Calculated properties

According to r²SCAN, V₂Ti₄Sr₅NaN₁₂ (space group P4mm) has a mass density of 4.53 g/cm³, a decomposition energy ΔEd (compound minus competing phases) of 50 meV per atom, a cohesive energy per atom of 5.42 eV atom⁻¹ and a density of states at the Fermi level of 0.05 per eV per atom.
According to r²SCAN, CaLaNi (space group Cmcm) has a mass density of 4.46 g/cm³, a decomposition energy ΔEd (compound minus competing phases) of 1 meV per atom, a cohesive energy per atom of 3.73 eV atom⁻¹ and a density of states at the Fermi level of 0.85 per eV per atom.
According to r²SCAN, CuGaO (space group C2/m) has a mass density of 7.21 g/cm³, a decomposition energy ΔEd (compound minus competing phases) of 45 meV per atom, a cohesive energy per atom of 4.35 eV atom⁻¹ and a density of states at the Fermi level of 0.13 per eV per atom.
According to r2SCAN+rVV10, AlMgCuTe₃ (space group P222₁) has a mass density of 4.75 g/cm³, a decomposition energy ΔEd (compound minus competing phases) of 12 meV per atom and a cohesive energy per atom of 3.46 eV atom⁻¹.
At the r²SCAN level, PtSiO₄ (space group P3̄1m) shows a mass density of 5.54 g/cm³, a decomposition energy ΔEd (compound minus competing phases) of 54 meV per atom and a cohesive energy per atom of 5.39 eV atom⁻¹.
At the r²SCAN level, Y₂Ca₂O₅ (space group P2₁/m) shows a mass density of 4.46 g/cm³, a decomposition energy ΔEd (compound minus competing phases) of 46 meV per atom and a cohesive energy per atom of 6.49 eV atom⁻¹.
At the r²SCAN level, ZrScO₂ (space group R3̄m) shows a mass density of 4.79 g/cm³, a decomposition energy ΔEd (compound minus competing phases) of 195 meV per atom, a cohesive energy per atom of 6.81 eV atom⁻¹ and a density of states at the Fermi level of 0.47 per eV per atom.
According to r2SCAN+rVV10, Tc₂SBr₂Cl₄ (space group C2/m) has a mass density of 4.13 g/cm³, a decomposition energy ΔEd (compound minus competing phases) of 146 meV per atom, a cohesive energy per atom of 3.42 eV atom⁻¹ and a density of states at the Fermi level of 0.20 per eV per atom.
At the r²SCAN level, MoBa₃OSe₄ (space group P1̄) shows a mass density of 5.20 g/cm³, a decomposition energy ΔEd (compound minus competing phases) of 113 meV per atom and a cohesive energy per atom of 4.71 eV atom⁻¹.
According to r²SCAN, CaCuSnS2 (space group P21/m) has a mass density of 4.48 g/cm³, a decomposition energy ΔEd (compound minus competing phases) of 48 meV per atom, a cohesive energy per atom of 4.16 eV atom⁻¹ and a density of states at the Fermi level of 0.06 per eV per atom.
According to r²SCAN, Zr₅B₄ (space group P6̄m2) has a mass density of 6.31 g/cm³, a decomposition energy ΔEd (compound minus competing phases) of 9 meV per atom, a cohesive energy per atom of 6.61 eV atom⁻¹ and a density of states at the Fermi level of 0.33 per eV per atom.
At the r²SCAN level, Zr₃MnN₅ (space group C2/m) shows a mass density of 6.33 g/cm³, a decomposition energy ΔEd (compound minus competing phases) of 38 meV per atom, a cohesive energy per atom of 6.41 eV atom⁻¹ and a density of states at the Fermi level of 0.12 per eV per atom.
According to r²SCAN, ordered Sn₀.₇₅Si₀.₂₅ (space group P1̄) has a mass density of 5.08 g/cm³, a decomposition energy ΔEd (compound minus competing phases) of 64 meV per atom, a cohesive energy per atom of 3.55 eV atom⁻¹ and a density of states at the Fermi level of 0.02 per eV per atom.
According to r2SCAN+rVV10, HgGa2SnAs4 (space group I-4) has a mass density of 6.28 g/cm³, a decomposition energy ΔEd (compound minus competing phases) of 26 meV per atom, a cohesive energy per atom of 3.04 eV atom⁻¹ and a density of states at the Fermi level of 0.00 per eV per atom.
At the r2SCAN+rVV10 level, MoSe (space group P6₃/m) shows a mass density of 6.39 g/cm³, a cohesive energy per atom of 4.82 eV atom⁻¹ and a density of states at the Fermi level of 0.537 per eV per atom.
According to r2SCAN+rVV10, PtOF₂ (space group C2/m) has a mass density of 8.40 g/cm³, a decomposition energy ΔEd (compound minus competing phases) of 38 meV per atom and a cohesive energy per atom of 3.81 eV atom⁻¹.
At the r2SCAN+rVV10 level, PtY₂P₂S (space group P3̄) shows a mass density of 6.49 g/cm³, a decomposition energy ΔEd (compound minus competing phases) of 243 meV per atom, a cohesive energy per atom of 5.66 eV atom⁻¹ and a density of states at the Fermi level of 0.48 per eV per atom.
According to r²SCAN, Sn₂Ca₆O₇F₂ (space group P3̄) has a mass density of 3.34 g/cm³ and a cohesive energy per atom of 5.21 eV atom⁻¹.
According to r2SCAN+U, BaNi2SiO6 (space group P-6m2) has a mass density of 4.98 g/cm³, a decomposition energy ΔEd (compound minus competing phases) of 48 meV per atom and a density of states at the Fermi level of 0.07 per eV per atom.
According to r²SCAN, ThC (space group P63/mmc) has a mass density of 10.59 g/cm³, a decomposition energy ΔEd (compound minus competing phases) of 43 meV per atom, a cohesive energy per atom of 7.14 eV atom⁻¹ and a density of states at the Fermi level of 0.40 per eV per atom. Measurements on ThC (Fm-3m) find a density of 10.7 g/cm³ and a cohesive energy of 1435 kJ/mol (heats of formation).
At the r²SCAN level, Mo₃Tb₂Si₄ (space group P2₁/c) shows a mass density of 7.87 g/cm³, a decomposition energy ΔEd (compound minus competing phases) of -61 meV per atom and a density of states at the Fermi level of 0.33 per eV per atom.
At the r2SCAN+rVV10 level, Sn₂Sc₂O₅ (space group P2/c) shows a mass density of 4.78 g/cm³, a decomposition energy ΔEd (compound minus competing phases) of 78 meV per atom and a cohesive energy per atom of 6.04 eV atom⁻¹.
At the r2SCAN+rVV10 level, Ga2TeF4 (space group P21/c) shows a mass density of 4.74 g/cm³, a decomposition energy ΔEd (compound minus competing phases) of 65 meV per atom and a cohesive energy per atom of 4.00 eV atom⁻¹.
According to r²SCAN, RuCu₂O₅ (space group P1) has a mass density of 6.30 g/cm³, a decomposition energy ΔEd (compound minus competing phases) of 60 meV per atom, a cohesive energy per atom of 4.33 eV atom⁻¹ and a density of states at the Fermi level of 0.11 per eV per atom.